BiTe (R-3m), wavelength: 633, thickness: 10
functional: r²SCAN, for the best-conducting or the mean polarisation
remark: above a zero of ε1 at 6.32 eV that is too damped to count
lowest plasmon energy ħω_p (highest-conductivity or averaged polarization): 16.30 eV